First-principles data

DFT-r2SCAN gives Sc$_3$ZnGa intermetallic (space group Cmcm) a D(E$_F$) of 0.58 per eV per atom.
r2SCAN+rVV10 predicts that Ca$_2$SnSb$_4$ (calcium tin antimonide) (space group P$\bar{4}$m2) has a D(E$_F$) of 0.31 per eV per atom.
r2SCAN+rVV10 gives Sr2InBi4 (space group I4/mmm) a D(E$_F$) of 0.37 per eV per atom.
DFT-r2SCAN gives EuMgPd intermetallic (space group Pnma) a D(E$_F$) of 0.59 per eV per atom.
DFT-r2SCAN predicts that LaMg$_4$Sn$_2$ intermetallic (space group P4$_2$/mnm) has a D(E$_F$) of 0.31 per eV per atom.
DFT-r2SCAN gives SrPt$_3$Au$_9$ intermetallic (space group C2/m) a D(E$_F$) of 0.32 per eV per atom.
DFT-r2SCAN predicts that YScCSe (space group P-6m2) has a D(E$_F$) of 0.016 per eV per atom.
DFT-r2SCAN gives Pd$_4$Au$_3$ intermetallic (space group Immm) a D(E$_F$) of 0.93 per eV per atom.
DFT-r2SCAN predicts that BaNiIrGe2 (space group I-4m2) has a D(E$_F$) of 0.48 per eV per atom.
DFT-r2SCAN predicts that CaPd3Ga5 (space group Cmcm) has a D(E$_F$) of 0.29 per eV per atom.
DFT-r2SCAN predicts that YIrSn2 (space group Cmcm) has a D(E$_F$) of 0.41 per eV per atom.
DFT-r2SCAN gives La$_2$Pt$_6$BSb (space group Cm) a D(E$_F$) of 0.40 per eV per atom.
r2SCAN+U+rVV10 predicts that CsHgCo$_2$Br$_8$ (cesium mercury cobalt bromide) (space group R$\bar{3}$) has a D(E$_F$) of 0.89 per eV per atom.
DFT-r2SCAN gives Ca2Ni4Ge3P (space group P-4m2) a D(E$_F$) of 0.51 per eV per atom.
DFT-r2SCAN predicts that Ca$_3$Ni$_4$Al$_4$ intermetallic (space group I$\bar{4}$3m) has a D(E$_F$) of 0.42 per eV per atom.
DFT-r2SCAN predicts that Pu$_2$TcAu intermetallic (space group P4/mmm) has a D(E$_F$) of 1.27 per eV per atom.